How well do first-principles methods describe alpha'-Sr2SiO4 (Pnma)?

Density
- calculated, HSE: 4.54 g/cm³
- calculated, r2SCAN+rVV10: 4.63 g/cm³
- calculated, r²SCAN: 4.56 g/cm³
- expt.: 4.506 g/cm³ (orthorhombic)
- expt.: 4.5 g/cm³ (orthorhombic, 298 K)

Formation energy
- calculated, r2SCAN+rVV10: -3.353 eV/atom
- calculated, HSE: -3.112 eV/atom
- calculated, r²SCAN: -3.29 eV/atom
- expt.: -2270.5 kJ/mol, or -3.3617 eV/atom (formation enthalpy, 298 K)
- expt.: -2305 kJ/mol, or -3.413 eV/atom (formation enthalpy, orthorhombic, 298 K)